## Al(N(CH3)2)3 adsorbed on Al/Ni-terminated NiAl(110) precovered with 3.0 CH2CHCH2 per nm², 1.64 nm² cell
rev-vdW-DF2 results
remark: the layer rearranges into a higher form than its reference, and a lower one may exist
q_ads (Bader): -0.29 e
adsorption-induced work function change: 0.13 eV
harmonic ν_max of the adsorbate: 3037 1/cm